Calculated properties

formula & space group & case & method & remark & E$_{form}$ [eV atom⁻¹] \\
\hline
Ca$_{0.125}$Y$_{0.875}$VO$_{3}$ & Pnma & random mixed crystal & r²SCAN+U & - & -3.24 \\
2H-barium nickelate & - & - & r2SCAN meta-GGA & - & -1.96 \\
Zn$_{0.933}$Pb$_{0.067}$S & F$\bar{4}$3m & random mixed crystal & r2SCAN meta-GGA & The cell didn't keep the structure that is given, since its atoms moved up to 1.1 Å from their sites, so its values are those of a distorted form & -0.92 \\
Al$_{9}$Ir$_{2}$ & P2$_{1}$/c & - & r2SCAN meta-GGA & - & -0.55 \\
GaNiBi$_{2}$O$_{6}$ & R3 & - & r2SCAN meta-GGA & - & -1.35 \\
Hf0.371Zr0.629S2 & P-3m1 & random alloy & r²SCAN+rVV10 & - & -1.80 \\
Ni0.5Fe0.5WO4 & P2/c & random alloy & r²SCAN+U & - & -1.99 \\
Hg0.636Mg0.364S & F-43m & random alloy & r²SCAN+rVV10 & - & -0.72 \\
V$_{3}$Ca$_{2}$O$_{8}$ & C2/m & - & r²SCAN+U & - & -2.84 \\
V$_{3}$Ge$_{0.75}$Al$_{0.25}$ & Pm$\bar{3}$n & random mixed crystal & r2SCAN meta-GGA & - & -0.33 \\
Te(O$_{0.625}$S$_{0.375}$)$_{2}$ & P4$_{1}$2$_{1}$2 & random mixed crystal & r2SCAN meta-GGA & The cell didn't keep the structure that is given, since its atoms moved up to 1.7 Å from their sites and it was strained by 5%, so its values are those of a distorted form & -0.52 \\
CoAgO$_{2}$ & P6$_{3}$/mmc & - & r2SCAN meta-GGA & - & -1.00 \\